Simulation summary

When H interstitial near the GeO2–Ge(001) interface (interface 2, 7.7 Å deep in Ge, 2 bonded Ge neighbours when charged +1, 1 when charged -1) is calculated with r2SCAN (remark: one site in one model; a metastable level in HSE06; its depth differs with its charge; the same calculation in HSE06 missed its lab check), the 0/-1 CTL with respect to the VBM of Ge is 0.11 eV.